Computed values

hexagonal BaLa3Se4 (P63/mmc), (10-16)-oriented surface
functional: r2SCAN+rVV10
γ_surf: 0.87 J/m^2

tetragonal TiGeO4 (P-421m), (101)-oriented surface
functional: r2SCAN
γ_surf: 1.02 J/m^2

cubic Ti4WIr3 (Im-3m), (110)-oriented surface
functional: r2SCAN
γ_surf: 2.35 J/m^2

triclinic La17YSc6O36 (P1), (001)-oriented surface
functional: r2SCAN
γ_surf: 1.05 J/m^2